DFT results

When the gas-phase ligand exchange Hf(N(CH3)2)4 + Si2H6 → HfH(N(CH3)2)3 + CH3N(CH3)SiH2SiH3 is calculated with ωB97X-D3(BJ), the distance between the newly bonded Hf and H atoms in the first product is 1.90 angstrom, the MBO of the newly formed Hf–H bond in product 1 is 0.98, the Hirshfeld charge of Hf in the first product is 0.61 e, the r_Si–N (new bond in product 2) is 1.72 angstrom, the MBO of the newly formed Si–N bond in product 2 is 1.12 and the Hirshfeld charge q(Si) at the reaction site of product 2 is 0.26 e.